Computed values

When Cu4NbTi4W3 (P-1) is calculated with PBEsol, the volume per atom is 14.5 A^3/atom.
When Co3CuNi2 (P3m1) is calculated with N12 (remark: doubtful: it includes the strain energy of another functional's geometry), the formation energy per atom is 0.04 eV/atom.
We ran SevenNet-0 (machine-learned potential) on In2Ga5P5Sb2 (R3m) and found that its volume per atom is 24.8 A^3/atom.
We ran HSE06+D3 on Hf2TiS4Se2 (P3m1) and found that its calculated Eg (direct) is 0.749 eV.
When RhMoO5 (Amm2) (at 2 GPa) is calculated with r2SCAN, the unit cell dimension a is 3.739 Å, the b lattice parameter is 3.891 Å, the c is 12.24 Å, the ρ is 5.199 g/cm^3, the average nearest-neighbour interatomic distance is 1.872 Å and the avg. NN distance at the Rh site (6 neighbors) is 1.950 Å.
When GaZn2Zr (I4/mmm) is calculated with MS1, the mean density of states in a window of roughly ±0.2 eV centred on EF is 0.539 states/eV per atom and the ⟨vF⟩ is 5.821 10⁵ m/s.
When Mn2O3 (R-3) (-1% biaxial strain in the (0001) plane) is calculated with PBEsol, the magnetization M is 1.53 μB per atom.
When La4Au3Ag (Pmm2) is calculated with HSEsol+SOC, the calculated band gap is 0.00 eV.
We ran AM05 on Au8Fe3 (C2/m) and found that its magnetization M is 0.88 μB per atom.
We ran r²SCAN+rVV10 on CrIS (Pmmn) and found that its maximum local spin moment is 3.079 μ_B.
We ran OFR2 on Co3Fe2Pt (P3m1) and found that its mean density of states in a window of roughly ±0.2 eV centred on EF is 0.985 states/eV per atom, its spin polarization ratio near the Fermi energy is -68.74 % and its maximum local spin moment is 2.827 μ_B.
We ran MS-B86bl on InMn4Ti (F-43m) (remark: doubtful) and found that its calculated band gap is 0.00 eV.
When As2Cs5Rb (P3m1) is calculated with r2SCAN, the elastic stiffness constant C44 is 2.67 GPa, the Hill-averaged Poisson ratio is 0.368, the vL (polycrystal) is 1.987 km/s, the polycrystalline transverse sound velocity is 0.908 km/s and the Debye temperature from elastic wave velocities is 83.66 K.
When tetragonal rutile vanadium(IV) oxide is calculated with vdW-DF, the mean density of states in a window of roughly ±0.2 eV centred on EF is 0.501 states/eV per atom, the spin polarization ratio near the Fermi energy is 99.06 % and the maximum local spin moment is 1.041 μ_B.
We ran PBEsol on Cs2Te5 (C2/m) (remark: without LO-TO splitting) and found that its top zone-centre optical mode is 149 cm⁻¹.
When C6H9InF3NO (P21/c) is calculated with rVV10 (remark: without LO-TO splitting), the top zone-centre optical mode is 3449 cm⁻¹.
When Ag2HfSe3 (C2/m) (at 3 GPa) is calculated with r2SCAN, the mh* (harmonic average over directions) is 0.756 mₑ.
We ran LDA on Au2NpSi2 (I4/mmm) and found that its mean density of states in a window of roughly ±0.2 eV centred on EF is 2.044 states/eV per atom, its spin polarization ratio near the Fermi energy is 87.23 % and its maximum local spin moment is 3.605 μ_B.
We ran r2SCAN on GaAsO4 (gallium(III) arsenate) (P21/c) and found that its ρ is 6.062 g/cm^3, its average nearest-neighbour interatomic distance is 1.836 Å, its unit cell dimension a is 5.301 Å, its b lattice parameter is 4.451 Å, its c is 5.274 Å and its conventional unit cell angle β is 113.3 deg. In the lab, GaAsO4 (hexagonal, P3121) shows a density of 4.2 g/cm³ (calculated from X-ray cell).
We ran r2SCAN on rutile SnO2 (P42/mnm) (+1.6% uniaxial strain along [110]) and found that its strain-induced change in total energy is 3.368 meV atom⁻¹ and its σ_uniaxial (tensile > 0) is 5.503 GPa.
We ran B3LYP on ClPrS (P4/nmm) (strained +1.2% in shear between [110] and [001]) and found that its magnetization M is 0.67 μB per atom.
When CdLi2S2SiTe2 (C2) is calculated with PBEsol, the compression modulus is 37 GPa.
We ran r2SCAN on Al3NiPt2 (P-4m2) (under 8 GPa) and found that its volume strain εV is -4.702 %.
We ran TASK on C9H8ClNO3 (P-1) and found that its mh* (harmonic average over directions) is 4.534 mₑ.